Calculated properties

a vacancy of Mo in free-standing monolayer 2H-MoS2 was studied in rev-vdW-DF2 (remark: not checked against measurements), where its uncharged-defect formation energy (μ_Mo from bulk bcc Mo) equals 7.11 eV, its formation energy of the neutral defect under Mo-rich conditions equals 7.11 eV and its formation energy of the neutral defect under S-rich conditions equals 4.44 eV.

Cr on W's site beside a vacancy of Se in free-standing monolayer 2H-WSe2 was studied in rev-vdW-DF2 (remark: its spin or shape changed in this method; a lower bound, as the guest's own compounds aren't counted; not checked against measurements), where its formation energy of the neutral defect under W-rich conditions, with μ_Cr referenced to bcc Cr equals 2.34 eV and its formation energy of the neutral defect under Se-rich conditions, with μ_Cr referenced to bcc Cr equals 1.60 eV.

Within r2SCAN+rVV10, Si adatom on free-standing monolayer 2H-WS$_2$ (remark: not checked against measurements) is found to have a formation energy when neutral (from diamond-structure Si) of 3.49 eV.